Computed values

formula & symmetry & system & theory & formation energy [eV per atom] \\
\hline
CoNi$_7$ intermetallic & P4/mmm & - & PBE & 0.00 \\
ZnCrF$_4$ (zinc chromium fluoride) & P2$_1$/c & - & r2SCAN+U & -2.63 \\
BaZnSi (barium zinc silicide) & I4$_1$md & - & r²SCAN & -0.38 \\
Co$_{2}$NaO$_{4}$ & P2$_{1}$/m, no. 11 & - & PBEsol & -1.32 \\
Ag$_2$FeCrO$_4$ (silver iron chromium oxide) & P2/m & - & r²SCAN & -1.39 \\
tantalum monochloride & P6$_3$/m & - & r2SCAN+rVV10 & -0.54 \\
Ag$_2$Mn$_3$O$_8$ (silver manganese oxide) & R3m & - & r2SCAN+U & -1.26 \\
Na$_2$AcBiO$_4$ (sodium actinium bismuth oxide) & C2 & - & r²SCAN & -2.14 \\
LuMn$_5$Bi$_6$ intermetallic & R$\bar{3}$ & - & r²SCAN & -0.13 \\
KLaCo$_2$O$_5$ (potassium lanthanum cobalt oxide) & P4/mmm & - & r2SCAN+U & -1.98 \\
NaSrTiOsO6 & C2/m & - & r2SCAN+U & -2.49 \\
TlMn$_2$FeSe$_4$ (thallium manganese iron selenide) & P2 & - & r²SCAN & -0.70 \\
Cs2NaCmCl6 & Fm-3m & - & r2SCAN+rVV10 & -2.47 \\
LiSbS$_2$ & Pnma & - & r2SCAN+D4 & -0.79 \\
NpNH & P4/nmm & - & r²SCAN & -1.16 \\
LaNi2O4 & I41/a & - & PBE & -1.78 \\
Na$_3$VCl$_6$ (sodium vanadium chloride) & P$\bar{3}$1c & - & PBE & -1.62 \\
AgAuF4 & C2/m & - & r²SCAN & -1.25 \\
Cs2CuInBr6 & R-3m & - & r2SCAN+rVV10 & -1.34 \\
lutetium oxyfluoride & F$\bar{4}$3m & - & HSE06 & -3.89 \\
CuAlP$_2$Se$_6$ & R3 & - & r2SCAN+rVV10 & -0.36 \\
Ba2InBSe5 & Pmc21 & - & r²SCAN & -1.35 \\
P$_4$S$_3$Br$_2$ & C2 & - & r2SCAN+D4 & -0.23 \\
CsRbPtHg intermetallic & F$\bar{4}$3m & - & r²SCAN & -0.04 \\
MgH$_5$AsO$_6$ & P1 & - & r2SCAN+rVV10 & -1.47 \\
TaSbO$_3$ & P1 & non-spin-polarized & r2SCAN+D4 & -2.24 \\
V$_3$B$_4$C & P6$_3$/mmc & - & r²SCAN & -0.69 \\
Ba$_4$Mo$_3$O$_{13}$ (barium molybdenum oxide) & I$\bar{4}$3m & - & PBE & -2.51 \\
Cu2FeS2Cl & I-4m2 & - & r²SCAN & -0.57 \\
RbCd$_2$Bi$_2$ intermetallic & Pnma & - & LDA & -0.17 \\
LiMnCrCl$_6$ (lithium manganese chromium chloride) & R3 & - & r²SCAN & -1.63 \\
La$_2$C (lanthanum carbide) & R$\bar{3}$m & - & r2SCAN+rVV10 & -0.22 \\